RbAmSe2 (R-3m, rhombohedral) by r²SCAN+rVV10 → elastic tensor component C11 68.6 GPa, elastic tensor component C12 18.4 GPa, elastic tensor component C13 24.6 GPa, elastic tensor component C33 59.1 GPa, elastic tensor component C44 22.8 GPa, elastic tensor component C14 10.3 GPa
Li3Y(BO3)2 (P21/c, monoclinic) by DFT-r2SCAN → elastic tensor component C46 -0.7 GPa
Mg3Te2Se (Cc) by r²SCAN+rVV10 → elastic tensor component C11 66.1 GPa, elastic tensor component C12 32.7 GPa, elastic tensor component C13 28.2 GPa, elastic tensor component C22 65.9 GPa, elastic tensor component C23 28.5 GPa, elastic tensor component C33 69.8 GPa
ZrPd2Ag (Pmmn, orthorhombic) by DFT-r2SCAN → elastic tensor component C44 54.7 GPa, elastic tensor component C55 33.1 GPa, elastic tensor component C66 45.0 GPa
La2MgAu4Al3 (P-4m2, tetragonal) by DFT-r2SCAN → elastic tensor component C11 141 GPa, elastic tensor component C12 52.3 GPa, elastic tensor component C13 80.5 GPa, elastic tensor component C33 126 GPa, elastic tensor component C44 34.8 GPa, elastic tensor component C66 24.9 GPa
V2Co2Pt (P4/mbm) by DFT-r2SCAN → elastic tensor component C11 406 GPa, elastic tensor component C12 185 GPa, elastic tensor component C13 142 GPa, elastic tensor component C33 382 GPa, elastic tensor component C44 111 GPa, elastic tensor component C66 121 GPa
CaPdAgSn (F-43m, cubic) by DFT-r2SCAN → elastic tensor component C11 99.9 GPa, elastic tensor component C12 67.3 GPa, elastic tensor component C44 23.0 GPa
Sr3IrO6 (P1, triclinic) by DFT-r2SCAN → elastic tensor component C24 1.9 GPa, elastic tensor component C25 10.7 GPa, elastic tensor component C26 -0.3 GPa, elastic tensor component C34 -5.7 GPa, elastic tensor component C35 9.7 GPa, elastic tensor component C36 0.9 GPa
Y4Pd2Ga5 (P2/m, monoclinic) by DFT-r2SCAN → elastic tensor component C44 49.5 GPa, elastic tensor component C55 34.2 GPa, elastic tensor component C66 38.7 GPa, elastic tensor component C15 0.0 GPa, elastic tensor component C25 -1.9 GPa, elastic tensor component C35 2.7 GPa
Bi2Pd3RhO8 (P-1) by DFT-r2SCAN → elastic tensor component C45 4.2 GPa, elastic tensor component C46 3.0 GPa, elastic tensor component C56 7.4 GPa
AuZnGa2 (P21/m, monoclinic) by DFT-r2SCAN → elastic tensor component C11 107 GPa, elastic tensor component C12 72.7 GPa, elastic tensor component C13 80.4 GPa, elastic tensor component C22 139 GPa, elastic tensor component C23 49.8 GPa, elastic tensor component C33 173 GPa
orpiment (As2S3) (P21/c) by r²SCAN+rVV10 → elastic tensor component C46 1.9 GPa
C7H8ClN3O4 (Cc, monoclinic) by r²SCAN+rVV10 → elastic tensor component C44 8.8 GPa, elastic tensor component C55 10.1 GPa, elastic tensor component C66 12.0 GPa, elastic tensor component C15 5.1 GPa, elastic tensor component C25 -0.4 GPa, elastic tensor component C35 7.2 GPa
Ba2Cu2VF12 (P-1, triclinic) by r²SCAN+U → elastic tensor component C45 -0.3 GPa, elastic tensor component C46 -3.8 GPa, elastic tensor component C56 2.9 GPa
Zr2NiP2 (P63/mmc, hexagonal) by DFT-r2SCAN → elastic tensor component C11 309 GPa, elastic tensor component C12 121 GPa, elastic tensor component C13 114 GPa, elastic tensor component C33 216 GPa, elastic tensor component C44 109 GPa
Ti2O(PO4)2 (C2/m, monoclinic) by DFT-r2SCAN → elastic tensor component C44 43.3 GPa, elastic tensor component C55 62.4 GPa, elastic tensor component C66 54.8 GPa, elastic tensor component C15 9.5 GPa, elastic tensor component C25 -7.2 GPa, elastic tensor component C35 21.2 GPa
Ru3Al2Ge (Cmmm, orthorhombic) by DFT-r2SCAN → elastic tensor component C11 391 GPa, elastic tensor component C12 145 GPa, elastic tensor component C13 153 GPa, elastic tensor component C22 394 GPa, elastic tensor component C23 156 GPa, elastic tensor component C33 388 GPa
scandium oxyiodide (C2/m, monoclinic) by r²SCAN+rVV10 → elastic tensor component C11 35.3 GPa, elastic tensor component C12 8.1 GPa, elastic tensor component C13 12.9 GPa, elastic tensor component C22 136 GPa, elastic tensor component C23 36.7 GPa, elastic tensor component C33 119 GPa
AgMg2Nb2O8 (P-1, triclinic) by DFT-r2SCAN → elastic tensor component C44 37.0 GPa, elastic tensor component C55 50.0 GPa, elastic tensor component C66 66.3 GPa, elastic tensor component C14 -6.0 GPa, elastic tensor component C15 32.3 GPa, elastic tensor component C16 13.2 GPa
La2CoRh4P3 (P-4m2, tetragonal) by DFT-r2SCAN → elastic tensor component C11 244 GPa, elastic tensor component C12 104 GPa, elastic tensor component C13 126 GPa, elastic tensor component C33 247 GPa, elastic tensor component C44 81.8 GPa, elastic tensor component C66 44.4 GPa
BaCuAg (P-6m2, hexagonal) by DFT-r2SCAN → elastic tensor component C11 69.5 GPa, elastic tensor component C12 35.4 GPa, elastic tensor component C13 27.8 GPa, elastic tensor component C33 49.3 GPa, elastic tensor component C44 20.7 GPa
HfPtSi2 (Cmcm) by DFT-r2SCAN → elastic tensor component C11 227 GPa, elastic tensor component C12 112 GPa, elastic tensor component C13 130 GPa, elastic tensor component C22 332 GPa, elastic tensor component C23 144 GPa, elastic tensor component C33 259 GPa
wolframite-type scandium niobate by DFT-r2SCAN → elastic tensor component C11 291 GPa, elastic tensor component C12 148 GPa, elastic tensor component C13 157 GPa, elastic tensor component C22 241 GPa, elastic tensor component C23 97.2 GPa, elastic tensor component C33 309 GPa
Au4InGeSb2 (Fmmm, orthorhombic) by DFT-r2SCAN → elastic tensor component C44 0.2 GPa, elastic tensor component C55 0.1 GPa, elastic tensor component C66 58.0 GPa
MgFeVMo3O14 (P21, monoclinic) by r²SCAN+U → elastic tensor component C11 92.3 GPa, elastic tensor component C12 53.9 GPa, elastic tensor component C13 45.6 GPa, elastic tensor component C22 136 GPa, elastic tensor component C23 43.3 GPa, elastic tensor component C33 69.4 GPa
Ni5CuAl6 (Cmmm, orthorhombic) by DFT-r2SCAN → elastic tensor component C44 130 GPa, elastic tensor component C55 131 GPa, elastic tensor component C66 41.7 GPa
LaYPd5Ga2 (P4/mmm) by DFT-r2SCAN → elastic tensor component C11 144 GPa, elastic tensor component C12 89.8 GPa, elastic tensor component C13 98.9 GPa, elastic tensor component C33 162 GPa, elastic tensor component C44 46.0 GPa, elastic tensor component C66 33.3 GPa
Ca7GeN6 (Pbcn) by DFT-r2SCAN → elastic tensor component C44 52.8 GPa, elastic tensor component C55 67.3 GPa, elastic tensor component C66 51.9 GPa
Hf5Mn4Zn (P4/mmm, tetragonal) by DFT-r2SCAN → elastic tensor component C11 229 GPa, elastic tensor component C12 60.3 GPa, elastic tensor component C13 86.3 GPa, elastic tensor component C33 138 GPa, elastic tensor component C44 60.5 GPa, elastic tensor component C66 47.7 GPa
Ca2SnIrO6 (P21/c, monoclinic) by DFT-r2SCAN → elastic tensor component C44 84.0 GPa, elastic tensor component C55 60.5 GPa, elastic tensor component C66 88.7 GPa, elastic tensor component C15 0.7 GPa, elastic tensor component C25 -3.8 GPa, elastic tensor component C35 13.6 GPa
Hf7TiO16 (P1, triclinic) by DFT-r2SCAN → elastic tensor component C44 89.2 GPa, elastic tensor component C55 103 GPa, elastic tensor component C66 137 GPa, elastic tensor component C14 -8.0 GPa, elastic tensor component C15 10.2 GPa, elastic tensor component C16 -2.6 GPa
Ta4Nb3W2 (C2/m, monoclinic) by DFT-r2SCAN → elastic tensor component C44 48.6 GPa, elastic tensor component C55 71.0 GPa, elastic tensor component C66 47.3 GPa, elastic tensor component C15 0.6 GPa, elastic tensor component C25 -0.2 GPa, elastic tensor component C35 0.5 GPa